First-principles data

Crystal & Symmetry & Case & Functional & Result \\
\hline
Ga4In4SeTe7 & Pm & neutral vacant Ga site (site 1 of 4), 32-atom supercell & HSE06+D3(BJ) & computed widest gap near the Fermi level 0.783 eV; computed gap between filled and empty levels 0.000 eV \\
Y4N2STe2 & C2/m & (110) surface, 11.1 Å film & r²SCAN & electron affinity 3.1 eV \\
NbTaHf (100) surface & I4mm & thickness t = 8.4 Å & GGA-PBEsol & surface energy 2.3 J/m² \\
Ta3S2 & I4/mmm & neutral O interstitial, 25-atom cell & SOGGA & density of states within about 0.4 eV of the Fermi level 0.588 states/eV per atom \\
Hg4Se3S & Cm & - & GGA-PBEsol & mean distance from Se to its 4 nearest neighbours 2.650 Å; mean distance from S to its 4 nearest neighbours 2.567 Å \\
AuV2S4 (110) surface & Imm2 & thickness t = 15.3 Å & r²SCAN & work function 5.0 eV \\
CoY3Te (110) surface & P21/m & thickness t = 6.9 Å & r²SCAN & density of states within about 0.2 eV of the Fermi level 1.008 states/eV per atom \\
Na4Y2ScInSe8 & C2/m & - & HSE & formation energy -1.6 eV per atom \\
PdPt2Fe3 & - & (101) thin film, approximately 10 Å in thickness, {301}-oriented in the parent tetragonal frame, silver in place of the outermost platinum & HSE & density of states within about 0.2 eV of the Fermi level 0.364 states/eV per atom; spin polarisation near the Fermi level -34.81 %; largest spin moment on one atom 3.478 μB \\
BiInS & - & Se atom occupying a S lattice site in a sheet, substitution level 1/12 & GGA-PBEsol & substitution energy 0.1 eV \\
Ba2CuZn & P63/mmc & (10-10) surface, 3.9 Å film & r²SCAN & surface energy 0.6 J/m² \\
Hf2TiGeO8 & P2 & neutral Ti interstitial, 36-atom cell & GGA-PBEsol & net spin moment of the cell 2 μB; largest spin moment on one atom 0.584 μB \\